Within DFT-HSE06, Y3La5O12 in P3m1 is found to have a net magnetic moment of 0.0 μB per atom.
an Al12Ba3S20(100) slab in Pmn21 was studied in DFT-r2SCAN, where its surface energy equals 0.6 J/m².
The (0001) surface of Hf11N12 in R-3m was studied in DFT-r2SCAN, where its surface energy equals 0.1 J/m².
In2Zn12Mg12Te13Se13 in R3 was studied in HSEsol, where its net magnetic moment equals 0.0 μB per atom.